| Crystal | Space group | Case | Theory | Remark | Electron affinity [eV] |
|---|---|---|---|---|---|
| nickelblödite (Na₂Ni(SO₄)₂·4H₂O) | - | (011)-oriented surface, terminated by a half-occupied layer of O, with a half-occupied layer of O, a half-occupied layer of O and Na beneath, from the bulk band edges | r2SCAN+U | - | 2.91 |
| half-Heusler ScNiBi | - | (100)-oriented surface, terminated by a half-occupied layer of Ni, with ScBi beneath, from the bulk band edges | r2SCAN meta-GGA | - | 3.42 |
| tetragonal SrCuTeF | P4/nmm | (101)-oriented surface, Sr-terminated, with CuF beneath, from the bulk band edges | r2SCAN meta-GGA | - | 0.81 |
| Be2Si2As3P | C2 | (100) surface, ending in half a plane of As over BeSi, from the bulk band edges | r2SCAN meta-GGA | - | 4.43 |
| tetragonal ordered MgSe₀.₂S₀.₈ | I4/mmm | (110)-oriented surface, Mg₅SeS₄-terminated, with Mg₅SeS₄ beneath, from the bulk band edges | HSE06 hybrid DFT | - | 2.29 |
| tetragonal AgAlGeO₄ | I4̄ | (112)-oriented surface, terminated by a half-occupied layer of O, with AgAlGe beneath, from the bulk band edges | r2SCAN meta-GGA | - | 4.25 |
| orthorhombic CuBSeS | I2₁2₁2₁ | (012)-oriented surface, S-terminated, with Cu₂B₂Se₂ beneath, from the bulk band edges | HSE06 hybrid DFT | - | 3.24 |
| cubic Sr₆ZrO₈ | Fm3̄m | (210)-oriented surface, O-terminated, with Sr₂ZrO₂ beneath, from the bulk band edges | HSE06 hybrid DFT | - | 0.24 |
| monoclinic BiAsN | Cm | (001)-oriented surface, Bi-terminated, with As beneath, from the bulk band edges | HSE06 hybrid DFT | - | 3.18 |
| orthorhombic Rb₂Se₃ | Cmc2₁ | (010)-oriented surface, Rb-terminated, with Rb and 2 Se beneath, from the bulk band edges | HSE06 hybrid DFT | - | 2.12 |
| monoclinic C₁₃H₁₄Cl₂N₂Pb | P2₁/m | (001)-oriented surface, Cl-terminated, with 2 H beneath, from the bulk band edges | r2SCAN+rVV10 | - | 2.61 |
| cubic ErPtSb | F4̄3m | (311)-oriented surface, Er-terminated, with Sb beneath, from the bulk band edges | r2SCAN meta-GGA | 4f levels left out | 2.52 |